- CrGe, (10-10) film, about 12 Å thick, with Pb for the outermost Ge: PBEsol avg. NN distance r_NN 2.413 Å, vertical height h between the lowest and highest atoms 11.40 Å, first-neighbor distance from a substitutional site to the film's host atoms 2.762 Å
- CrAl12, (001) film, about 8 Å thick, with Ga for the outermost Al: HSE06 (remark: doubtful) workfunction 4.24 eV
- orthorhombic MgAg2Cu (Fmmm): r2SCAN a 5.724 Å, lattice constant b 5.753 Å, lattice parameter c 7.760 Å, D_calc 7.891 g cm⁻³, avg. NN distance r_NN 2.807 Å, mean interatomic distance between silver and its 12 nearest neighbouring atoms 2.828 Å
- cubic NaTl2AlF6 (110) surface (Fm-3m), 11.7 Å film: r2SCAN E_surf 0.39 J m-2
- orthorhombic Ta3Nb2Pt (Cmmm): MACE-MPA-0 (machine-learned potential) VRH shear modulus G 69.91 GPa, Young's modulus (Voigt–Reuss–Hill average) 190.1 GPa, highest Gamma-point phonon wavenumber of the calculated cell 212.7 1/cm, Poisson's ratio from the Hill-averaged bulk and shear moduli 0.360, polycrystalline longitudinal sound velocity 4.703 km s⁻¹, polycrystalline shear wave velocity 2.202 km s⁻¹
- Ti6C2O (P42/mnm), (001) surface, 9.2 Å film: r²SCAN+D3(BJ)-ATM workfunction 3.15 eV
- trigonal BaSc2S3 (11-20) surface (P-3m1), 9.5 Å film: vdW-DF3-opt2 workfunction 2.57 eV
- Mg2GaAl2InO8 (Cm): PBEsol (remark: doubtful) m_h* (harmonic average over directions) 1.948 m0
- ZrNbSb (Pnma): r²SCAN+SOC (remark: doubtful: it includes the strain energy of another functional's geometry) heat of formation -0.62 eV per atom
- orthorhombic TaNbSbO7F (Amm2): SCAN+rVV10 volume 11.9 Å³ per atom
- hexagonal SrZnSi (P6_3/mmc), neutral C interstitial defect (C_{i}), 24-atom cell: r2SCAN maximum displacement of a host atom from its unrelaxed position 0.440 Å
- Ta4Ir5Zn (P4/mmm), (101) surface, 11.4 Å film: vdW-DF theoretical band gap 0.00 eV